First-principles data

formula; case; theory; remark; result
a-SiO2 slab with 4.1 surface OH per nm²; "reaction MoF6 → MoF5* + F* at a full inhibitor layer of (dimethylamino)trimethylsilane (bound by SiMe3(NMe2) + H* → SiC3H9* + C2H7N; 2.8 per nm²), supercell area 1.45 nm², p_gas = 10 Pa"; transition-state theory on HSE06-D3(BJ)//r2SCAN+rVV10; "not checked against measurements; from a constrained structure, not a true saddle; includes a rearrangement of the surface; one patch of a glass that a learned potential made; the slab has a lower form; with estimated vibrations"; log10 of the forward rate constant from the adsorbed state (s⁻¹) at 400 °C 2.9
Si(100)-(2×1), with one H on each dimer atom, carrying the product of MoO2Br2 → MoOBr2(H)* + O* (with what it took from the surface in brackets); reaction MoHOBr2* + H2 → MoH2Br2(OH)*, supercell area 1.18 nm², p_gas = 10 Pa; transition-state theory on rev-vdW-DF2//r2SCAN+rVV10; "not checked against measurements; a higher saddle may lie on the way; with estimated vibrations"; log10 of the forward rate constant from the adsorbed state (s⁻¹) at 250 °C -4.1
a-Al2O3 slab with 7.2 surface OH per nm²; "reaction Mo(CO)6 → Mo(CO)5* + CO at a full inhibitor layer of CF3COOH (bound by CF3COOH + OH* → C2O2F3* + H2O; 3.6 per nm²), less one molecule per cell,, supercell area 1.11 nm², p_gas = 10 Pa"; transition-state theory on rev-vdW-DF2//r2SCAN+rVV10; "not checked against measurements; one patch of a glass that a learned potential made; the slab has a lower form; with estimated vibrations"; log10 of the forward rate constant from the adsorbed state (s⁻¹) at 250 °C -3.1
a-TiO2 slab with 4.1 surface OH per nm²; "reaction HfCl4 → HfCl4* (between the inhibitors) at a full inhibitor layer of trimethoxy(propyl)silane (bound by Si(nPr)(OMe)3 + H* → SiC5H13O2* + CH4O; 2.0 per nm²), supercell area 1.46 nm², p_gas = 10 Pa"; transition-state theory on HSE06-D3(BJ)//r2SCAN+rVV10; "not checked against measurements; from a constrained structure, not a true saddle; one patch of a glass that a learned potential made; the top may be a constrained point on the way into the layer; with estimated vibrations"; log10 of the forward rate constant from the adsorbed state (s⁻¹) at 250 °C 4.9
hydroxylated monoclinic ZrO2(-111) with 4.5 bridging OH nm⁻²; "reaction C6H11* + H2O → C6H12O + H* at a full inhibitor layer of 3-hexyne (bound by hexyne + H* → C6H11*; 3.0 per nm²), supercell area 1.33 nm², p_gas = 10 Pa"; transition-state theory on HSE06-D3(BJ)//r2SCAN+rVV10; "r2SCAN+rVV10 missed its lab check on layers' densities and losses; a higher saddle may lie on the way; with estimated vibrations"; log10 of the forward rate constant from the adsorbed state (s⁻¹) at 250 °C -13.8
a-HfO2 slab with 6.7 surface OH per nm²; "reaction O-[C4H12NSi]* + HfCpCl3 → O-Hf(C5H5)Cl2* + [C4H12NSi]Cl (HfCpCl3 = trichloro(cyclopentadienyl)hafnium) at a full inhibitor layer of bis(dimethylamino)dimethylsilane (bound by SiMe2(NMe2)2 + H* → SiC4H12N* + C2H7N; 1.7 per nm²), supercell area 1.19 nm², p_gas = 10 Pa"; transition-state theory on optB88-vdW//r2SCAN+rVV10; "not checked against measurements; an unconfirmed saddle; one patch of a glass that a learned potential made; with estimated vibrations"; log10 of the forward rate constant from the adsorbed state (s⁻¹) at 250 °C -6.5
pristine W(110); "reaction [C8H20NSi]* + HfCl4 → Cl* + [C8H20NSi]HfCl3* at a full inhibitor layer of butyl(dimethylamino)dimethylsilane (bound by SiMe2(nBu)(NMe2) → SiC8H20N* + ½ H2; 2.0 per nm²), supercell area 1.48 nm², p_gas = 10 Pa"; transition-state theory on rev-vdW-DF2//r2SCAN+rVV10; "not checked against measurements; from a constrained structure, not a true saddle; with estimated vibrations"; log10 of the forward rate constant from the adsorbed state (s⁻¹) at 250 °C 0.7
clean TiN(100); reaction Si2Cl6 → Si(SiCl3)Cl2* + Cl*, supercell area 1.16 nm², p_gas = 10 Pa; transition-state theory on optB88-vdW//r2SCAN+rVV10; "r2SCAN+rVV10 missed its lab check on sticking probabilities; a lower path may exist; an unconfirmed saddle; the adsorbed molecule has a nearly broken bond; with estimated vibrations"; log10 of the forward rate constant from the adsorbed state (s⁻¹) at 250 °C 10.2
pristine Mo(110); "reaction Hf(NMe2)4 → Hf(NMe2)3* + NMe2* (Hf(NMe2)4 = tetrakis(dimethylamido)hafnium) at a full inhibitor layer of trimethoxy(propyl)silane (bound by Si(nPr)(OMe)3 → SiC5H13O2* + CH2O* + ½ H2; 2.0 per nm²), supercell area 1.54 nm², p_gas = 10 Pa"; transition-state theory on optB88-vdW//r2SCAN+rVV10; "not checked against measurements; an unconfirmed saddle; the inhibitors move aside, over an unknown barrier; with estimated vibrations"; log10 of the forward rate constant from the adsorbed state (s⁻¹) at 250 °C -6.6
a-Ta2O5 slab with 4.7 surface OH per nm²; "reaction O-H* + HfCl4 → O-HfCl3* + HCl at a full inhibitor layer of (dimethylamino)trimethylsilane (bound by SiMe3(NMe2) + H* → SiC3H9* + C2H7N; 3.9 per nm²), supercell area 1.27 nm², p_gas = 10 Pa"; transition-state theory on HSE06-D3(BJ)//r2SCAN+rVV10; "not checked against measurements; a higher saddle may lie on the way; an unconfirmed saddle; one patch of a glass that a learned potential made; the slab has a lower form; with estimated vibrations"; log10 of the forward rate constant from the adsorbed state (s⁻¹) at 250 °C -15.7
pristine Cu(111); "reaction [C5H9O2]* + HfCp(NMe2)3 → NMe2* + [C5H9O2]Hf(C5H5)(NMe2)2* (HfCp(NMe2)3 = (cyclopentadienyl)tris(dimethylamido)hafnium) at a full inhibitor layer of pivalic acid (bound by tBuCOOH → C5H9O2* + ½ H2; 3.4 per nm²), less one molecule per cell,, supercell area 1.48 nm², p_gas = 10 Pa"; transition-state theory on rev-vdW-DF2//r2SCAN+rVV10; "not checked against measurements; a lower path may exist; with estimated vibrations"; log10 of the forward rate constant from the adsorbed state (s⁻¹) at 250 °C -3.5
amorphous Si3N4 with 4.3 NH2 and 4.3 NH per nm²; "reaction Ru(tmm)(CO)3 → Ru(tmm)(CO)2* + CO (Ru(tmm)(CO)3 = tricarbonyl(trimethylenemethane)ruthenium) at a full inhibitor layer of butyltrihydroxysilane (bound by Si(nBu)(OH)3 + NH2* → SiC4H11O3* + NH3; 3.4 per nm²), less one molecule per cell,, 1.16 nm² cell, gas at 10 Pa"; transition-state theory on optB88-vdW//r2SCAN+rVV10; "not checked against measurements; its edge-sharing tetrahedra may be unusually reactive; one patch of a glass that a learned potential made; the reference layer relaxed to a lower form; the slab has a lower form; with estimated vibrations"; log10 of the forward rate constant from the adsorbed state (s⁻¹) at 250 °C -7.3